tetragonal CuH₂(100) surface [P4₂/mnm, #136], film thickness 6.3 Å / DFT-LDA / surface energy per unit area 0.3 J/m^2
AuSb2 [Pa-3] / LAK / electronic density of states near the Fermi level (within about 0.4 eV) 0.397 states/eV per atom